Calculated properties

Crystal & Symmetry & System & Functional & Remark & Result \\
\hline
Ga$_{2}$InB$_{2}$As$_{5}$ & R3m, rhombohedral & point defect Al$_{B}$ (site 2 of 2), 1 in 8 & HSE06 & - & calculated largest gap near E$_{F}$ 0.232 eV; calculated E$_{gap}$ (HOMO-LUMO) 0.232 eV \\
HfVO$_{4}$ (hafnium vanadium oxide) & P2/c, monoclinic & (010) facet, 5.1 Å film & LDA+SOC & doubtful: it includes the strain energy of another functional's geometry & surface energy σ 1.06 J/m² \\
chalcopyrite MgSiP$_{2}$ & - & point defect Rh$_{Mg}$, 1 in 16 & r2SCAN & - & total spin moment per cell 1 μ_B; maximum site-projected spin moment 0.410 μ_B \\
Ca3Ga4Al2 & C2/m & neutral Al-on-Ca antisite (12-fold site), 27-atom cell & r2SCAN+SOC & - & near-Fermi-level density of states (DOS, window half-width ≈ 0.4 eV) 0.364 states/eV per atom \\